Simulation summary

- Si–Br bond-breaking reaction of Si(SiH3)3–Br, a cluster model for Si following halogen-based etching, with HF2⁻(aq), 6 additional explicit water molecules, 1 M etchant, associative mechanism: ωB97M-V/SMD//B3LYP-D4 (remark: this method missed its lab check; no saddle was found, so a constrained structure stands in for it) Gibbs energy of the second transition state relative to the separated reactants (Si-Br breaks, 25 °C) -13.0 kJ/mol
- the aqueous cleavage of the Hf-O bond of Hf(OH)3-OHf(OH)3 (a cluster model of HfO2) by HF2⁻, no further explicit waters, etchant at 1 mol/L, a path on which the metal first binds the new group: ωB97M-V/SMD//B3LYP-D4 (remark: this method missed its lab check; includes the metal's uptake of water; the metal may hold too few waters; with so few waters the separated reactants lie too high, so the etchant seems too reactive; forms with a further bridge, which can be much lower, were left out) Gibbs energy of the second transition state relative to the separated reactants (Hf-F forms, 25 °C) -42.2 kJ/mol, Gibbs energy of the third transition state relative to the separated reactants (H transfer, 25 °C) -69.7 kJ/mol